Simulation summary

Formula & Symmetry & System & Method & Remark & Result \\
\hline
Hf$_{2}$ZrS$_{3}$Se$_{3}$ & P3m1, No. 156 & neutral hafnium-on-zirconium antisite, 36-atom cell & r2SCAN+D3(BJ) & - & computed widest gap in the density of states around E$_{F}$ 0.921 eV; computed electronic gap between occupied and empty levels 0.921 eV \\
NbWS$_{3}$Se & Cm, No. 8 & - & PBE+D3(BJ) & doubtful & D(E) averaged from about 0.4 eV below to about 0.4 eV above E$_{F}$ 0.443 states/eV per atom \\
GeSb$_{2}$Te$_{4}$ (GST124) & R3m, No. 160 & - & DFT (r2SCAN) & - & computed lowest direct band-gap energy E$_{dir}$ 0.272 eV \\
LiZrSiP & P4/nmm, No. 129 & zinc-on-lithium substitution, 1 in 8 & rev-vdW-DF2 & - & D(E) averaged from about 0.4 eV below to about 0.4 eV above E$_{F}$ 0.207 states/eV per atom \\
1T-titanium diselenide & - & nanosheet, 3 layers & DFT-LDA & - & WF 5.6 eV \\
BiSbTe3 & - & sheet & SCAN & - & electron affinity χ 4.5 eV \\
spinel MgIn2O4 & Fd-3m & neutral Mg vacancy, 28-atom cell, from the pure elements & WC & doubtful: it includes the strain energy of another functional's geometry & E$_{f}$ 9.3 eV \\
Co$_{3}$Ni$_{2}$Si$_{10}$ & C2/m, No. 12 & (100) slab, 10.8 Å film & DFT-LDA & - & WF 5.1 eV \\
Hf$_{3}$InN$_{4}$ & Pm$\bar{3}$m, No. 221 & zirconium-on-hafnium substitution, 1 in 24 & DFT (PBEsol) & - & lattice parameter a 4.561 angstrom; average nearest-neighbor distance at the 6-coordinate dopant site 2.313 angstrom; volumetric strain based on volume per atom 0.114 % \\
CoO$_{8}$I$_{2}$ & R$\bar{3}$, No. 148 & - & rev-vdW-DF2 & - & ΔH$_{f}$ -0.4 eV atom⁻¹ \\
TlAlBr$_{4}$ & C2/m, No. 12 & - & rev-vdW-DF2 & - & electron band mass 0.77 m_0 \\
TiCrC$_{2}$ & R$\bar{3}$m, No. 166 & molybdenum-on-chromium substitution, 1 in 7 & DFT (PBEsol) & - & lattice parameter a 2.945 angstrom; unit cell dimension c 14.54 angstrom; average nearest-neighbor distance at the 6-coordinate dopant site 2.104 angstrom; volumetric strain based on volume per atom 1.893 % \\
ordered Ta$_{0.5}$Nb$_{0.5}$N & P$\bar{6}$m2, No. 187 & - & DFT (PBEsol) & without LO-TO splitting & highest phonon wavenumber at q = 0 (without LO–TO splitting) 618 cm⁻¹ \\
Bi$_{2}$Sb$_{4}$Se$_{2}$Te$_{7}$ & Cm, No. 8 & nanosheet, 1 layer & PBE+D3(BJ) & - & ΔH$_{f}$ -0.1 eV atom⁻¹ \\
Be2Ir4GaAl & R-3m & Si substituting for Al, 1 in 4 & MACE-MPA-0 (machine-learned potential) & - & substitution energy E$_{sub}$ 0.0 eV \\
ordered Si$_{0.5}$Ge$_{0.5}$O$_{2}$ & C222$_{1}$, No. 20 & (110) slab, 10.0 Å film & DFT (PBEsol) & doubtful: the cells may differ in a second way, such as a distortion that only some of them made, so their differences needn't come from the stated change & electron affinity χ 4.5 eV \\
TaSnS$_{2}$Se$_{2}$ & Pm, No. 6 & neutral sulfur-on-selenium antisite (next to 2 Sn and 1 Ta), 24-atom cell, from the pure elements & PET-MAD-S 1.6 (machine-learned potential) & doubtful: it includes the strain energy of another functional's geometry & E$_{f}$ -0.3 eV \\
ordered Rb$_{0.4}$K$_{0.6}$Cl & C2/m, No. 12 & (010) slab, 10.7 Å film & DFT (PBEsol) & - & average nearest-neighbor distance 3.203 angstrom; slab thickness between the outermost nuclei 8.188 angstrom; closest atom–atom distance 3.129 angstrom \\
ordered Ga$_{0.5}$Al$_{0.5}$ & Pm, No. 6 & zinc-on-aluminum substitution (next to 8 Al and 4 Ga), 1 in 16 & DFT (PBEsol) & doubtful & substitution energy E$_{sub}$ 0.1 eV \\
LuIn3 & Pm-3m & (111) surface, 5.2 Å film & DFT (PBEsol) & doubtful & D(E) averaged from about 0.2 eV below to about 0.2 eV above E$_{F}$ 0.804 states/eV per atom \\
fcc ruthenium & - & substitutional vanadium impurity, 1 in 27 & DFT-LDA & - & D(E) averaged from about 0.4 eV below to about 0.4 eV above E$_{F}$ 1.082 states/eV per atom \\
PtCu$_{4}$ & R$\bar{3}$m, No. 166 & - & DFT (PBEsol) & - & V/N 12 A^3/atom \\
ordered InSe$_{0.5}$S$_{0.5}$ & P2$_{1}$/m, No. 11 & nanosheet, 1 layer & HSE06@PBE & - & computed band gap 2.6 eV \\
CdZnTe2 & I-42d & (110) surface, 8.9 Å film & PET-OMAD-S (machine-learned potential) & - & γ$_{surf}$ 0.3 J/m^2 \\